Computed values

r²SCAN run on TaCeC2 (Pnma) finished: formation energy = -0.55 eV per atom
vdW-DF3-opt2 run on CsAs4O6F (P6/mmm) finished: density = 4.02 g/cm³, energy above competing phases = 52 meV/atom
r²SCAN run on Gd2Ru2Al (Cmce) finished: formation energy = -0.45 eV per atom
r²SCAN run on PrKO2 (R-3m) finished: depth of the self-trapped hole's level = 1.43 eV, hole self-trapping energy = 0.53 eV